Formula; Symmetry; Functional; Result
ZnIn2Se2S2; C2; r²SCAN+rVV10; "mean Bader charge (Zn) 0.88 e; mean Bader charge (In) 1.22 e; mean Bader charge (Se) -0.75 e; mean Bader charge (S) -0.91 e"
Sc3ZrZn2; P4/mmm; r2SCAN meta-GGA; "mean Bader charge (Sc) 1.31 e; mean Bader charge (Zr) -0.98 e; mean Bader charge (Zn) -1.47 e"
ScCrZn4; F-43m; r2SCAN meta-GGA; "mean Bader charge (Sc) 1.50 e; mean Bader charge (Cr) 0.40 e; mean Bader charge (Zn) -0.47 e"
Cs2AcU3O12; R-3m; r2SCAN meta-GGA; "mean Bader charge (Cs) 0.92 e; mean Bader charge (Ac) 2.38 e; mean Bader charge (U) 3.01 e; mean Bader charge (O) -1.10 e"
MoRu6Al5; Immm; r2SCAN meta-GGA; "mean Bader charge (Mo) 0.90 e; mean Bader charge (Ru) -1.85 e; mean Bader charge (Al) 2.04 e"
SrCoRuP2; I-4m2; r2SCAN meta-GGA; "mean Bader charge (Sr) 1.44 e; mean Bader charge (Co) 0.14 e; mean Bader charge (Ru) -0.16 e; mean Bader charge (P) -0.71 e"
Zr2BiTe; P21/c; r²SCAN+rVV10; "mean Bader charge (Zr) 1.26 e; mean Bader charge (Bi) -1.25 e; mean Bader charge (Te) -1.27 e"
BaGaGeH; P3m1; r2SCAN meta-GGA; "mean Bader charge (Ba) 1.31 e; mean Bader charge (Ga) 0.27 e; mean Bader charge (Ge) -1.00 e; mean Bader charge (H) -0.58 e"